Simulation summary

We ran rVV10 on V$_{4}$Se$_{4}$Br$_{3}$Cl (Cm, monoclinic) and found that its avg. distance from Br to its 3 NNs is 2.694 Å and its avg. distance from Cl to its 3 NNs is 2.575 Å. When Mg$_{4}$BrClI$_{6}$ (Cm, monoclinic) is calculated with HSE06+D3, the avg. distance from Br to its 3 NNs is 2.723 Å and the avg. distance from Cl to its 3 NNs is 2.584 Å. We ran r2SCAN+D3(BJ) on ThNa$_{2}$Br$_{5}$Cl (Cm, monoclinic) and found that its avg. distance from Br to its 3 NNs is 2.918 Å and its avg. distance from Cl to its 3 NNs is 2.780 Å. We ran r2SCAN on HgTi$_{2}$I$_{3}$Br (Cm, monoclinic) and found that its avg. distance from Br to its 3 NNs is 2.801 Å and its avg. distance from I to its 3 NNs is 2.826 Å. When HgTi$_{2}$I$_{2}$Br$_{2}$ (C2/m, monoclinic) is calculated with r2SCAN, the avg. distance from Br to its 3 NNs is 2.738 Å and the avg. distance from I to its 3 NNs is 2.779 Å.